DFT results

trigonal TaTiPtAl<sub>3</sub> in P-3m1, P-3m1 ordered phase, 62% dissimilar pairs
functional: DFT-PBEsol
formation energy: -0.64 eV/atom

monoclinic Cu<sub>9</sub>Zn<sub>2</sub> in C2/m
functional: DFT-HSE06
calculated band gap: 0.00 eV

tetragonal CrNi<sub>2</sub>Al<sub>3</sub> in P4/mmm
functional: DFT-r2SCAN
remark: not the ground state
net magnetic moment: 0.00 μB/atom

Pt5AgP in P4/mmm
functional: DFT-r2SCAN
calculated band gap: 0.00 eV